DFT results

a-InGaZnO4 model prepared by cooling at 270 K/ps, O atom (bonded to 2 In and 1 Ga; 2.75 Å from the defect) at interstitial H (charge -1; as H on metal; nearest metals Ga at 1.7 Å, In at 2.0 Å, In at 2.7 Å, Ga at 3.1 Å and Ga at 3.1 Å) | r2SCAN (remark: such values missed their lab check; a learned potential made the glass; usually not the lowest form at this charge) | ¹⁷O quadrupole coupling C_Q (eQV_zz/h): 4.89 MHz | asymmetry parameter η of the electric field gradient tensor: 0.59